formula  symmetry  system  theory  DOS near E_F (about ±0.4 eV) [states/eV per atom]
orthorhombic Sc3CAs  Cmcm  La at the Sc position (14-fold site), with 5.56% lanthanum  r2SCAN+SOC  0.703
trigonal Zr3Ta2AlC2  P3m1  -  GGA-PBEsol  0.634
hexagonal Y3Rh9Sn3Si2  P-62m  neutral Rh vacancy defect (12-fold site), 34-atom host supercell  r2SCAN+D3(BJ)  0.305
BaRuRhP2  I-4m2  -  HISS  0.277